DFT results

crystal & system & method & remark & result \\
\hline
clean (111)-oriented copper surface & one impact of a neutral 5 eV Cl atom, normal incidence, aim line 0.71 Å off one topmost Cu and 1.90 Å off a second topmost Cu, 0 K, frame of greatest force on the projectile & PBEsol on r2SCAN geometries & not checked against measurements; one trajectory, not a mean & potential energy (relative to the slab at rest and the projectile far away) 1.04 eV \\
R3m phase of InGaZnO4 with niobium impurities occupying 4% of the gallium lattice sites (4.9×10²⁰ per cm³) & Ga/Zn layer-ordered crystal, periodic neutral dopants on Cs sites, pristine r2SCAN cell, no SOC & DFT (r2SCAN) & the same calculation in HSE06 missed its lab check & optical effective mass of the electrons 0.422 m_e; unscreened plasma energy 1.79 eV \\